Computed values

formula, symmetry, system, method, remark, Hf-177 isotropic HFCC [MHz], axial part (A∥ − A_iso)/2 of the ¹⁷⁷Hf hyperfine tensor [MHz]
cubic yttrium(III) oxide, -, "Hf–vacancy defect pair (Hf_{Y}–V_{O}), charge 0, spin 1/2, on the Y site with 6 O at a mean 2.28 Å, about C1 symmetry, nucleus: Hf with 5 O at 2.06 to 2.23 Å, part of the defect, 4.1 Å from the atom with the most spin", PBEsol on HSE06 geometries, hardly checked against measurements for such a metal; the isotropic part lacks core polarization, 31.4, 1.54
HfZrO4, Pc, "W on Hf's site next to interstitial O, polar orthorhombic phase, Hf and Zr in alternate (001) planes, charge -1, spin 1/2, about C1 symmetry, nucleus: Hf with 7 O at 2.07 to 2.26 Å, 3.6 Å from the atom with the most spin", HSE, hardly checked against measurements for such a metal; the isotropic part lacks core polarization, 9.64, 0.60
m-hafnium dioxide, -, "Nb–vacancy defect pair (Nb_{Hf}–V_{O}), charge -2, spin 1/2, on the O site with 4 Hf at a mean 2.20 Å, about C1 symmetry, nucleus: Hf with 7 O at 2.04 to 2.28 Å, 3.45 Å from the atom with the most spin", HSE, hardly checked against measurements for such a metal; the isotropic part lacks core polarization, 15.0, 0.40
A-lanthanum(III) oxide, -, "Hf–Hf defect pair (Hf_{La}–Hf_{La}), charge +1, spin 1/2, about C1 symmetry, nucleus: Hf with 5 O at 2.02 to 2.12 Å, part of the defect and with the most spin", r2SCAN on HSE06 geometries, this charge is never the stable one; the isotropic part lacks core polarization, 8.51, 4.92
AlN (aluminium nitride), -, "Ge–Hf defect pair (Ge_{Al}–Hf_{Al}), charge -1, spin 1/2, about Cs symmetry, nucleus: Hf with 4 N at 2.00 to 2.23 Å and 1 Ge at 2.59 Å, part of the defect and with the most spin", DD-PBE0 on HSE06 geometries, "hardly checked against measurements for such a metal; the orbital term is left out, and may be large; the isotropic part lacks core polarization", -20.7, -8.64